Q: What does DFT (r2SCAN) give for the (Zr_Si–Hᵢ) defect complex in alpha-quartz SiO₂ (charge state +1) (remark: such values missed their lab check)?
A: The initial-state O 1s binding-energy shift from the perfect crystal (one atom 3.4 Å from the defect's centre, the 3rd highest in value of 3 sorts there) is 0.82 eV, the initial-state O 1s binding-energy shift from the perfect crystal (one atom 3.4 Å from the defect's centre, the 2nd highest in value of 3 sorts there) is 1.10 eV, the initial-state O 1s binding-energy shift from the perfect crystal (one atom 3.4 Å from the defect's centre, the highest in value of 3 sorts there) is 1.28 eV, the initial-state O 1s binding-energy shift from the perfect crystal (one atom 3.6 Å from the defect's centre) is 0.81 eV and the initial-state O 1s binding-energy shift from the perfect crystal (one atom 3.9 Å from the defect's centre) is 0.93 eV.